We ran HSE06 on the (100) surface of Pb4SnS5 (I4/m) (18.6 Å film) (remark: doubtful: the cells may differ in a second way, such as a distortion that only some of them made, so their differences needn't come from the stated change) and found that its theoretical smallest direct gap is 1.469 eV.
When the CoCeC₂(010) surface (Cc) (5.2 Å slab) is calculated with HISS, the theoretical smallest direct gap is 0.757 eV.
We ran HSE06 on the (001) surface of CsI4 (P21/c) (5.1 Å film) and found that its theoretical smallest direct gap is 2.897 eV.
When the (101) surface of LiBiF4 (I41/a) (9.6 Å film) is calculated with HSE03, the theoretical smallest direct gap is 6.130 eV.
When a 2D slab of Mo₂SSe₂Te (C2/m) (1-layer) is calculated with rVV10, the theoretical smallest direct gap is 1.353 eV.
When the NaKCsP(101̄0) surface (P3̄m1) (4.5 Å slab) is calculated with HLE16, the theoretical smallest direct gap is 0.452 eV.
When Ga₂Si₂O₇ (P2₁/c) is calculated with GW (G0W0@r²SCAN), the theoretical smallest direct gap is 6.745 eV.
We ran PBEsol on the SrGeF₆(112̄0) surface (R3̄m) (3.6 Å slab) and found that its theoretical smallest direct gap is 6.173 eV.